Task: estimate the HSE06 hybrid DFT result for hexagonal Lu5Ge3C (space group P63/mcm).
Answer: density of states within about 0.4 eV of the Fermi level 0.385 states/eV per atom

Task: estimate the PBEsol+DMFT result for a neutral Ga-site vacancy (4-fold site) in tetragonal intermetallic LaRuNiGa2 (space group P4/nmm) (30 atoms per supercell).
Answer: largest lasting moment of a d shell in the paramagnet 0.115 μB and largest instantaneous moment of a d shell 1.484 μB

Q: What does AM05 give for the (11-20) surface of trigonal cesium manganese bismuth chloride (CsMnBiCl6) (space group P312) (3.4 Å thick film)?
A: The electron affinity is 3.8 eV.

Task: estimate the vdW-DF2 result for Mo substituting for Ta in MgSc2TaN4 (space group P2/m) (1 in 4).
Answer: density of states within about 0.4 eV of the Fermi level 0.187 states/eV per atom

Q: What does r2SCAN meta-GGA give for tetragonal barium iridium copper oxide (Ba2IrCuO6) (space group I4/m) (remark: doubtful)?
A: The net magnetic moment is 0.3 μB/atom.

Q: What does SevenNet-l3i5 (machine-learned potential) give for Cd substituting for Hg (next to 2 Se and 2 Te) in Hg2Zn4SeTe5 (space group Cm) (1 in 6)?
A: The substitution energy is -0.7 eV.

Q: What does DFT (PBEsol) give for Pb substituting for Cu in tetragonal copper oxide (CuO) (space group P42/mmc) (12.5% Pb-doped)?
A: The density of states within about 0.4 eV of the Fermi level is 0.528 states/eV per atom.

Task: estimate the HSE06 hybrid DFT result for a neutral W-site vacancy in orthorhombic tantalum tungsten selenide (TaWSe4) (space group Pmma) (relative to the pure elements, supercell of 24 atoms) (remark: doubtful: it includes the strain energy of another functional's geometry).
Answer: formation energy 3.8 eV

Q: What does HSE06 hybrid DFT give for the (100) surface of CaFeSn3 (space group I4mm) (4.7 Å film) (remark: doubtful: it includes the strain energy of another functional's geometry)?
A: The surface energy is 0.4 J/m2.

Q: What does r2SCAN meta-GGA give for tetragonal intermetallic LaZr8(001) surface (space group I4/mmm) (4.5 Å thick film)?
A: The surface energy is 1.2 J/m2.

Q: What does PBEsol+D3 give for α-Ga2O3(0001) surface (space group R-3c) (9.0 Å thick film)?
A: The electron affinity is 3.9 eV.
In experiments on Ga2O3 (C2/m), the electron affinity is 4 eV (approximate).

Task: estimate the HSE06 hybrid DFT result for monoclinic intermetallic Ti8Ir2Ga(110) surface (space group C2/m) (12.3 Å thick film).
Answer: calculated band gap 0.0 eV

Q: What does N12-SX give for LaH2I (space group P-3m1)?
A: The mean electron effective mass is 0.77 m_e.

Task: estimate the optPBE-vdW result for tetragonal intermetallic YPd5Ga (space group P4/mmm).
Answer: density of states within about 0.4 eV of the Fermi level 0.424 states/eV per atom

Q: What does MS-PBEl give for O substituting for N (next to 6 Mo) in hexagonal titanium molybdenum nitride (TiMo3N4) (space group P63/mmc) (1/16 substitution)?
A: The density of states within about 0.4 eV of the Fermi level is 0.462 states/eV per atom.

Task: estimate the LDA (VWN) result for a slab cut parallel to the (0001) plane of intermetallic FeCo4 (~8 Å thick ({111} of the parent cubic lattice), outermost Co replaced by Pt).
Answer: density of states within about 0.2 eV of the Fermi level 1.020 states/eV per atom, spin polarisation near the Fermi level -21.35 % and largest spin moment on one atom 2.423 μB

Task: estimate the AM05 result for Ruddlesden-Popper Sr3Fe2O6(101) surface (7.5 Å thick film) (remark: not the ground state).
Answer: calculated band gap 0.0 eV

Q: What does r2SCAN meta-GGA give for a neutral Mg self-interstitial in monoclinic intermetallic Mg2Au3Ag4 (space group C2/m) (36 atoms per supercell)?
A: The density of states within about 0.4 eV of the Fermi level is 0.256 states/eV per atom.

Q: What does r2SCAN meta-GGA give for Ni substituting for Ag in trigonal lanthanum silver cadmium phosphide (LaAgCdP2) (space group P3m1) (1/9 substitution)?
A: The lattice constant a is 4.278 Å, the lattice constant c is 7.057 Å, the mean distance from the doped site to its 7 nearest neighbours is 2.840 Å and the change in volume per atom is -0.760 %.

Task: estimate the r2SCAN meta-GGA result for Mg substituting for Nb (7-fold site) in Nb5Te4 (space group I4/m) (1 in 15).
Answer: lattice constant a 10.28 Å, lattice constant c 4.125 Å and change in volume per atom 9.023 %

Q: What does HSE06 hybrid DFT give for In substituting for Mg in MgSnSb2 (space group I-42d) (1 in 10) (remark: doubtful)?
A: The substitution energy is 0.8 eV.

Q: What does r²SCAN+rVV10 give for Bi substituting for Ti in monoclinic magnesium lutetium titanium oxide (MgLu2TiO6) (space group P21/c) (1/4 substitution)?
A: The net spin moment of the cell is 1 μB and the largest spin moment on one atom is 0.175 μB.

Q: What does r²SCAN+D3(BJ) give for hexagonal intermetallic Sc3Pd2Zn3(10-10) surface (space group P-62m) (6.0 Å thick film)?
A: The surface energy is 1.8 J/m2.

Task: estimate the DSH result for a neutral O interstitial in BaBiBO4 (space group C2/m) (42-atom cell).
Answer: calculated widest gap near the Fermi level 5.231 eV and calculated gap between filled and empty levels 5.231 eV